Computed values

Crystal	Space group	System	Functional	Remark	Result
lonsdaleite-type Sn	-	-	GGA-PBEsol	doubtful	electronic density of states near the Fermi level (within about 0.2 eV) 0.053 states/eV per atom
MnFeCo2	P4mm	(110) surface, 6.9 Å film	r²SCAN	-	electronic density of states near the Fermi level (within about 0.2 eV) 0.662 states/eV per atom; spin polarization P close to the Fermi level -48.42 %; largest single-site spin moment (m_max) 3.840 μ_B
monoclinic ZrHf₅N₆(100) surface	C2/m	film 4.8 angstroms in thickness	r²SCAN	-	electronic density of states near the Fermi level (within about 0.2 eV) 0.644 states/eV per atom
orthorhombic AuSr₂C(001) surface	Cmcm	film 12.5 angstroms in thickness	GGA-PBE	-	electronic density of states near the Fermi level (within about 0.2 eV) 0.880 states/eV per atom
α-Ti(0001) surface	-	film 11.6 angstroms in thickness	r²SCAN	-	electronic density of states near the Fermi level (within about 0.2 eV) 1.380 states/eV per atom
tetragonal ZnZr₂(100) surface	I4/mmm	film 8.2 angstroms in thickness	GGA-PBE	-	electronic density of states near the Fermi level (within about 0.2 eV) 1.192 states/eV per atom
rhombohedral Hf₂CO(101̄0) surface	R3̄m	film 5.6 angstroms in thickness	r²SCAN	-	electronic density of states near the Fermi level (within about 0.2 eV) 0.399 states/eV per atom
monoclinic Cu₄Co(100) surface	C2/m	film 3.7 angstroms in thickness	WC	-	electronic density of states near the Fermi level (within about 0.2 eV) 0.870 states/eV per atom; spin polarization P close to the Fermi level -62.35 %; largest single-site spin moment (m_max) 1.766 μ_B
orthorhombic NiCoB	Fmmm	-	GGA-PBEsol	-	electronic density of states near the Fermi level (within about 0.2 eV) 0.824 states/eV per atom; spin polarization P close to the Fermi level -17.20 %; largest single-site spin moment (m_max) 0.577 μ_B
rhombohedral CuAl(101̄1) surface	R3̄m	film 7.2 angstroms in thickness	rev-vdW-DF2	doubtful	electronic density of states near the Fermi level (within about 0.2 eV) 0.345 states/eV per atom
tetragonal GaMoAs(100) surface	I4mm	film 8.2 angstroms in thickness	PW91	-	electronic density of states near the Fermi level (within about 0.2 eV) 0.623 states/eV per atom
orthorhombic W₃Nb₂(010) surface	Fmmm	film 6.8 angstroms in thickness	GGA-PBEsol	-	electronic density of states near the Fermi level (within about 0.2 eV) 1.004 states/eV per atom
face-centered cubic Zn(001) surface	-	film 7.7 angstroms in thickness	GGA-PBE	doubtful: the k-mesh, or the interpolation on it, may be too coarse	electronic density of states near the Fermi level (within about 0.2 eV) 0.314 states/eV per atom
cubic CoBe(110) surface	Pm3̄m	film 11.0 angstroms in thickness	GGA-PBEsol	-	electronic density of states near the Fermi level (within about 0.2 eV) 1.046 states/eV per atom; spin polarization P close to the Fermi level -53.90 %; largest single-site spin moment (m_max) 0.950 μ_B
rhombohedral FeNi(112̄0) surface	R3̄m	film 6.2 angstroms in thickness	GGA-PBEsol	-	electronic density of states near the Fermi level (within about 0.2 eV) 1.035 states/eV per atom; spin polarization P close to the Fermi level -63.13 %; largest single-site spin moment (m_max) 2.949 μ_B
MnP-type WP	Pnma	-	GGA-PBEsol	-	electronic density of states near the Fermi level (within about 0.2 eV) 0.402 states/eV per atom
L11 PtCo(112̄0) surface	-	film 9.3 angstroms in thickness	DFT-LDA	-	electronic density of states near the Fermi level (within about 0.2 eV) 1.291 states/eV per atom; spin polarization P close to the Fermi level -63.73 %; largest single-site spin moment (m_max) 1.988 μ_B
orthorhombic IrTaSi(010) surface	Pnma	film 7.6 angstroms in thickness	GGA-PBEsol	-	electronic density of states near the Fermi level (within about 0.2 eV) 0.671 states/eV per atom
tetragonal NbGe₂(001) surface	I4/mmm	film 8.5 angstroms in thickness	GGA-PBE	-	electronic density of states near the Fermi level (within about 0.2 eV) 0.386 states/eV per atom
hexagonal Ti₃Se₄(0001) surface	P6₃/m	film 3.6 angstroms in thickness	GGA-PBE	-	electronic density of states near the Fermi level (within about 0.2 eV) 0.871 states/eV per atom
D019 GaFe₃(0001) surface	P6₃/mmc	film 8.2 angstroms in thickness	GGA-PBE	-	electronic density of states near the Fermi level (within about 0.2 eV) 0.818 states/eV per atom; spin polarization P close to the Fermi level -38.41 %; largest single-site spin moment (m_max) 2.456 μ_B
trigonal In₃Ni₂	P3̄m1	-	DFT-LDA	-	electronic density of states near the Fermi level (within about 0.2 eV) 0.338 states/eV per atom
trigonal Sn₂CuCoNb₂(112̄0) surface	P3m1	film 8.7 angstroms in thickness	r²SCAN	-	electronic density of states near the Fermi level (within about 0.2 eV) 0.724 states/eV per atom
D022 NbPd3	I4/mmm	-	GGA-PBE	-	electronic density of states near the Fermi level (within about 0.2 eV) 0.493 states/eV per atom; mean Fermi velocity ⟨v_F⟩ 4.416 10⁵ m/s
monoclinic SiC(010) surface	Cm	film 7.2 angstroms in thickness	RPBE	-	electronic density of states near the Fermi level (within about 0.2 eV) 0.219 states/eV per atom
PtPdGe2	Pmn21	(010) surface, 11.4 Å film	PW91	-	electronic density of states near the Fermi level (within about 0.2 eV) 0.318 states/eV per atom
SnMg₂	-	(111) thin film, about 12 Å thick, with mercury in place of the outermost magnesium	GGA-PBE	-	electronic density of states near the Fermi level (within about 0.2 eV) 0.153 states/eV per atom
hexagonal RuMoP(101̄0) surface	P6̄2m	film 5.2 angstroms in thickness	GGA-PBE	-	electronic density of states near the Fermi level (within about 0.2 eV) 1.259 states/eV per atom
orthorhombic Al₂CuAg₂(001) surface	Immm	film 20.4 angstroms in thickness	AM05	doubtful	electronic density of states near the Fermi level (within about 0.2 eV) 0.391 states/eV per atom
delta′-Ti2N	I41/amd	(001) surface, 8.8 Å film	DFT-LDA	-	electronic density of states near the Fermi level (within about 0.2 eV) 0.543 states/eV per atom
monoclinic CuF₂	-	-	GGA-PBE	-	electronic density of states near the Fermi level (within about 0.2 eV) 0.831 states/eV per atom
tetragonal Cd(001) surface	I4/mmm	film 7.2 angstroms in thickness	r²SCAN	-	electronic density of states near the Fermi level (within about 0.2 eV) 0.418 states/eV per atom